Simulation summary

r²SCAN shifted to the HSE06 gap predicts that Os2K3RbO6 (space group P-3) has an onset of direct absorption at 1 per μm of 3.24 eV, a computed onset above band gap of 0.02 eV, an onset of direct absorption at 10 per μm of 3.27 eV, a direct absorption at 589 nm of 0.00 per μm and an efficiency of an ideal solar cell 0.5 μm thick by direct absorption of 0.7 %.
r²SCAN+rVV10 shifted to the HSE06 gap predicts that C13H17N7O (space group P-1) has an onset of direct absorption at 1 per μm of 4.08 eV, a computed onset above band gap of 0.01 eV, an onset of direct absorption at 10 per μm of 4.11 eV, a direct absorption at 589 nm of 0.00 per μm and an efficiency of an ideal solar cell 0.5 μm thick by direct absorption of 0.0 %.
r²SCAN+rVV10 shifted to the HSE06 gap predicts that C4H6DyFO6 (space group C2/m) (remark: 4f levels left out) has an onset of direct absorption at 1 per μm of 6.85 eV, a computed onset above band gap of 0.25 eV, an onset of direct absorption at 10 per μm of 7.33 eV, a direct absorption at 589 nm of 0.00 per μm and an efficiency of an ideal solar cell 0.5 μm thick by direct absorption of 0.0 %.
r²SCAN shifted to the HSE06 gap gives rubidium indium pyrophosphate (space group P21/c) an onset of direct absorption at 1 per μm of 6.92 eV, a computed onset above band gap of 0.91 eV, an onset of direct absorption at 10 per μm of 7.67 eV, a direct absorption at 589 nm of 0.00 per μm and an efficiency of an ideal solar cell 0.5 μm thick by direct absorption of 0.0 %.
r²SCAN+U shifted to the HSE06 gap gives MnBeSi2O6 (space group C2/c) an onset of direct absorption at 1 per μm of 6.56 eV, a computed onset above band gap of 1.48 eV, an onset of direct absorption at 10 per μm of 7.63 eV, a direct absorption at 589 nm of 0.00 per μm and an efficiency of an ideal solar cell 0.5 μm thick by direct absorption of 0.0 %.
r²SCAN shifted to the HSE06 gap gives LiGd3SiS7 (space group P63) an onset of direct absorption at 1 per μm of 3.18 eV, a computed onset above band gap of 0.26 eV, an onset of direct absorption at 10 per μm of 3.44 eV, a direct absorption at 589 nm of 0.00 per μm and an efficiency of an ideal solar cell 0.5 μm thick by direct absorption of 2.8 %.
r²SCAN+rVV10 shifted to the HSE06 gap predicts that Cu2SrK2Cl6 (space group C2/m) has an onset of direct absorption at 1 per μm of 4.38 eV, a computed onset above band gap of 0.32 eV, an onset of direct absorption at 10 per μm of 4.99 eV, a direct absorption at 589 nm of 0.00 per μm and an efficiency of an ideal solar cell 0.5 μm thick by direct absorption of 0.0 %.
r²SCAN shifted to the HSE06 gap gives Sr2SeO4F2 (space group C2/c) an onset of direct absorption at 1 per μm of 6.84 eV, a computed onset above band gap of 0.68 eV, an onset of direct absorption at 10 per μm of 7.31 eV, a direct absorption at 589 nm of 0.00 per μm and an efficiency of an ideal solar cell 0.5 μm thick by direct absorption of 0.0 %.